Computed values

Q: What does DFT-r2SCAN give for Y4CuZn2Ga (R-3m)?
A: The ε′(633 nm) is 3.5 and the imaginary part of the dielectric function at 633 nm is 17.

Task: estimate the DFT-r2SCAN result for trigonal Ni6Hf2Ge (P-3m1).
Answer: ε′(633 nm) -4.0 and imaginary part of the dielectric function at 633 nm 25